Computed values

compound	space group	method	remark	elastic constant C33 [GPa]	elastic constant C44 [GPa]	maximum local spin moment [μ_B]	Poisson's ratio (Voigt–Reuss–Hill average)	longitudinal sound velocity vl (polycrystalline) [km/s]	polycrystalline shear wave velocity [km/s]
tetragonal Br4Cs2Mn	No. 139	HISS	not the ground state	30.59	4.23	4.715	0.307	2.549	1.346